Calculations on CuNaSe (space group P4/nmm) (ε = +2% along [110], all other strain components zero) with LDA (remark: doubtful: so small a gap may close between the k-points) yield a computed band gap E_g of 0.10 eV.

Calculations on GePb2S2Se (space group P3m1) with revPBE yield a CBM effective mass of 0.22 m_e.

Calculations on CHf (space group R3m) with PBEsol (remark: doubtful) yield a harmonic average of the effective mass of holes over crystal directions of 0.951 m_e.

With PBE, we obtain for Ba2O8Si2Zr (space group P4bm) ((001)-plane biaxial strain: +3%, cell clamped out of plane) (remark: doubtful) a harmonic average of the effective mass of holes over crystal directions of 3.268 m_e.

With EAM (force field), we obtain for Ag2Au3Pt (space group P4mm) a B_0 of 140 GPa.

Calculations on CaO3Ti (space group Pm-3m) (cell parameters taken from PbTiO3) with GW (G0W0 from LDA) yield a computed smallest direct gap of 3.802 eV. As measured, unstrained CaO3Ti (orthorhombic perovskite, Pnma) has a smallest direct gap of 3.5 eV (Gamma-Gamma, approximate).

Calculations on NaCl-type PY with r²SCAN yield a near-Fermi-level density of states (DOS, window half-width ≈ 0.2 eV) of 0.074 states/eV per atom.

Calculations on Ge2SiSn (space group P-4m2) with PET-OMat-S (machine-learned potential) yield an E_form of 0.08 eV/atom.